| Compound | System | Functional | Remark | Result |
|---|---|---|---|---|
| AlN(101̄0) (clean surface) | Cl atom (in Cl2HSi; bonded to Si, and to Al of the surface) of reacted SiHCl3 (split into Cl2HSi (on Al and N) and Cl (on Al)), adsorbed at a surface density of 1.08 × 10¹⁴ per cm² | r2SCAN+rVV10 | other products may be lower | internuclear distance of the chlorine-silicon bond 2.24 Å; adsorbate–substrate bond distance d(Cl–Al) 2.30 Å; height above the topmost non-hydrogen atom of the adsorbate-free surface 2.1 Å |
| bare, unpassivated (1̄11) surface of the monoclinic polymorph of ZrO₂ | Cl atom (in CH3Cl2Si; bonded to Si, and to Zr of the surface; one of 2 alike) of reacted SiMeCl3 (split into CH3Cl2Si (on O and Zr) and Cl (on Zr)), adsorbed at a surface density of 0.75 × 10¹⁴ per cm² | r2SCAN+rVV10 | other products may be lower | internuclear distance of the chlorine-silicon bond 2.09 Å; adsorbate–substrate bond distance d(Cl–Zr) 3.03 Å; height above the topmost non-hydrogen atom of the adsorbate-free surface 1.7 Å |
| amorphous HfO2 with 6.7 OH per nm² | Cl atom (bonded to Si; one of 3 alike) of intact adsorbed Si2Cl6, coverage 0.84 per nm² | r2SCAN+rVV10 | one small patch, and a learned potential made the glass; at best metastable, as a reacted form is lower | internuclear distance of the chlorine-silicon bond 2.04 Å; height above the topmost non-hydrogen atom of the adsorbate-free surface 3.8 Å |